## Al₂ZnO₄ spinel (space group Fd3̄m, No. 227)
DD-RSH-CAM results
theoretical largest energy gap near the Fermi level: 8.121 eV
theoretical E_gap (HOMO-LUMO): 8.121 eV

## TaMo2C2 (space group P4/mbm)
DFT (r2SCAN) results
ΔE_f: 0.16 eV/atom

## Ga₂InY₅ (space group Fmmm, No. 69), thallium at the indium position, 1 in every 4 substituted
DFT (r2SCAN) results
unit cell dimension a: 10.97 Å
lattice constant b: 10.98 Å
lattice constant c: 14.33 Å
mean distance between the dopant and its 10 nearest neighbours: 3.333 Å
volume change per atom: -0.136 %

## In₂Mg₂Ca₃(0 0 1) (space group Immm, No. 71), 10.5 Å thick
HSE12s results
workfunction: 2.51 eV

## Ni₂CoFe(101̄0) (space group P3̄m1, No. 164), 6.4 Å thick
DFT (r2SCAN) results
remark: doubtful: it includes the strain energy of another functional's geometry
E_surf: 2.24 J/m2

## Fe₃Sc₂Si(101̄0) (space group P6₃/mmc, No. 194), 8.5 Å thick
PBEsol+DMFT results
largest long-lived d-shell local moment in the paramagnetic state: 2.015 μB
highest instantaneous on-site magnetic moment of the d electrons: 2.373 μB

## HgRbBr₃(0 0 1) (space group C2/m, No. 12), 10.2 Å thick
DFT (LDA) results
electron affinity χ: 3.81 eV

## NbYSi(0 0 1) (space group P4/nmm, No. 129), 15.4 Å thick
DFT (LDA) results
remark: doubtful: it includes the strain energy of another functional's geometry
E_surf: 1.14 J/m2

## InPd₁₄Sb (space group P4/mmm, No. 123), neutral indium antisite on the palladium site (site 4 of 5), 32-atom simulation cell
optPBE-vdW results
DOS near E_F (about ±0.4 eV): 0.957 states/eV per atom

## Au(101̄0) (space group Fm3̄m, No. 225), 11.1 Å thick
DFT (r2SCAN) results
remark: doubtful
workfunction: 5.10 eV
experimental value: Au (Fm-3m): work function 5.1 eV (approximate)

## V6RhGa (space group Pm-3), neutral Ga vacancy, 32-atom cell
DFT (r2SCAN) results
mean outward displacement of first-shell atoms from the defect site: -0.018 Å
largest host-atom relaxation distance: 0.026 Å

## RhNiCu2Al4 (space group C2), Pt substituting for Ni, 1 in 4
DFT (r2SCAN) results
DOS near E_F (about ±0.4 eV): 0.299 states/eV per atom

## ordered LaZnSi₀.₅Ge₀.₅ (space group C222₁, No. 20)
MACE-MPA-0 (machine-learned potential) results
modulus of rigidity (Hill average): 48.33 GPa
Young's modulus (Voigt–Reuss–Hill average): 117.3 GPa
highest Γ-point phonon frequency of the simulation cell: 314.6 cm⁻¹
enthalpy of mixing ΔH_mix from the I4̄m2 end members LaZnSi and LaZnGe: 2.798 meV atom⁻¹
ν (Hill average): 0.214
v_L (polycrystal): 4.651 km s⁻¹

## TiBaF₆, slab model of the (112̄0) surface, ~7 Å thick, outermost F replaced by H
hybrid DFT (HSE06) results
theoretical E_gap: 4.35 eV

## InCu (space group P6₃/mmc, No. 194), tin at the indium position, 1 in every 12 substituted
DFT (PBEsol) results
remark: doubtful
DOS near E_F (about ±0.4 eV): 0.389 states/eV per atom

## TiBa₆O₈ (space group Fm3̄m, No. 225)
rigid-ion Morse (force field) results
bulk modulus: 60 GPa

## Pd6CuIn5 (space group C2/m)
HISS results
DOS near E_F (about ±0.4 eV): 0.288 states/eV per atom

## Y2Pt9Ag (space group P4/mmm), neutral Y-on-Pt antisite (site 4 of 4), 24-atom cell
hybrid DFT (HSE06) results
DOS near E_F (about ±0.4 eV): 0.471 states/eV per atom

## Ni₂PtB (space group Cmcm, No. 63)
DFT (PBEsol) results
volume per atom: 10.3 A^3/atom

## Al₄Ti₂Hf (space group I4/mmm, No. 139)
r2SCAN+SOC results
volume per atom: 16.9 A^3/atom

## LaCuO3 (space group R-3c), Ca substituting for La, 1 in 8
vdW-DF3-opt2 results
DOS near E_F (about ±0.4 eV): 0.239 states/eV per atom

## Zr5Te6 (space group P-3m1), Cl substituting for Te (site 1 of 3), 1 in 18
DFT (LDA) results
remark: doubtful: it includes the strain energy of another functional's geometry
ΔE_sub: -0.35 eV

## Ti2MnFePt2Al2 (space group P-4m2), Co substituting for Fe, 1 in 4
DFT (r2SCAN) results
ΔE_sub: -0.59 eV

## Ta₄SiSe₈(0 0 1) (space group F4̄3m, No. 216), 15.5 Å thick
DFT (r2SCAN) results
workfunction: 4.11 eV